Computed values

We ran transition-state theory on optB88-vdW//r²SCAN+rVV10 on MoCl5 adsorbed on Si0.5Ge0.5(100)-(2×1) with the dangling bond of each dimer atom saturated by one H (1.22 nm² cell) (remark: not checked against measurements; one random arrangement of the alloy) and found that its molecular desorption activation energy from the local Arrhenius slope at 250 °C is 0.89 eV, its base-10 logarithm of the rate constant for desorption of the intact molecule in s⁻¹ at 150 °C is 6.0, its base-10 logarithm of the rate constant for desorption of the intact molecule in s⁻¹ at 250 °C is 8.1, its base-10 logarithm of the rate constant for desorption of the intact molecule in s⁻¹ at 350 °C is 9.4 and its base-10 logarithm of the rate constant for desorption of the intact molecule in s⁻¹ at 450 °C is 10.4. When the reaction O-H* + Ni(dmap)2 → O-Ni(dmap)* + Hdmap (Ni(dmap)2 = bis(1-dimethylamino-2-propoxo)nickel) on SiOCH, modeled as methylated amorphous SiO2 with 2.8 Si-CH3 and 1.4 OH per nm² (1.45 nm² cell, gas at 10 Pa) is calculated with transition-state theory on ωB97M-V//r²SCAN+rVV10 (remark: not checked against measurements; one patch of a glass that a learned potential made; the slab may have a lower form), the Arrhenius activation energy for product desorption into the gas phase at 250 °C is 1.37 eV and the log10 k in s⁻¹ for the product desorption step at 250 °C is 6.2. When the reaction Mo(NtBu)2(NMe2)* + H2 → MoH(NtBu)2* + HNMe2 on β-Si3N4(0001) with 6.0 OH and 6.0 NH per nm², carrying the product of O-H* + Mo(NtBu)2(NMe2)2 → O-Mo(NtBu)2(NMe2)* + HNMe2 (1.50 nm² cell) is calculated with r²SCAN+rVV10 (remark: the precursor's own reaction is doubtful; the reference surface relaxed to a lower form; the slab has a lower form), the QTAIM charge of the reacting Mo atom at the transition state is 2.29 e and the QTAIM charge of the reacting N atom at the transition state is -1.19 e. When MoO2Cl2 adsorbed on a full inhibitor layer of octylphosphonic acid (bound by OctPO3H2 → PC8H18O3* + ½ H2; 5.0 per nm²) on bare TiN(100) (1.78 nm² cell) is calculated with r²SCAN+rVV10, the nearest-neighbor distance from the molecule's Mo to inhibitor H is 3.04 Å and the Bader net charge of the adsorbate is -0.26 e.